DFT results

compound & case & functional & remark & result \\
\hline
AsH3 adsorbed on bare Si(100), with buckled dimers (p(2×2)) & coverage 0.85 per nm², reacted: split into AsH2 (on Si) and H (on Si), 1 As-H bond opened & rev-vdW-DF2//r2SCAN+rVV10 & the same calculation in r2SCAN+rVV10 missed its lab check; other products may be lower & reactive adsorption energy E$_{ads}$ vs. gas-phase adsorbate (more negative = stronger binding) -2.02 eV \\
polar orthorhombic (Pca21) Hf0.5Zr0.5O2 with La on 12.5% of the cation sites and compensating vacancies on 3.12% of the O sites & stress-free, one quasi-random Hf14Zr14La4O62 cell, single domain, axis 1 the long one and 3 along the polarization as counted from fluorite & r²SCAN & not checked against measurements & elastic tensor component C$_{11}$ 289 GPa; elastic tensor component C$_{22}$ 344 GPa; elastic tensor component C$_{33}$ 360 GPa; elastic tensor component C$_{23}$ 132 GPa; elastic tensor component C$_{13}$ 116 GPa; elastic tensor component C$_{12}$ 113 GPa \\
fluorinated monoclinic HfO2(-111), with 18.3 F per nm² & ligand transfer F* + SiCl3(CH3) → Cl* + SiFCl2(CH3), which hands Cl to a top Hf atom (originally bonded to 5 F and 3 O), 1.31 nm² cell & rev-vdW-DF2//r2SCAN+rVV10 & not checked against measurements; the starting site has a lower form; the surface is metastable, as it has a lower form & adsorption energy of the reactant in the initial state, negative when bound -0.37 eV; ΔE$_{rxn}$ (separated reactants → adsorbed products, before desorption) -0.03 eV; energy of the separated products relative to the separated reactants, in the most stable surface configuration found -0.05 eV \\
single C atom inserted into amorphous Ta$_2$N & mean over sampled cells, zero-point vibrations neglected & PBEsol on rescaled r2SCAN geometries & not checked against measurements; an unconverged hop may be higher; for H in metallic glasses such barriers are mostly above the measured ones; a learned potential made the glass & activation energy of permeation (per atom, from diamond) 1.29 eV; diffusion activation energy E$_D$ 2.58 eV \\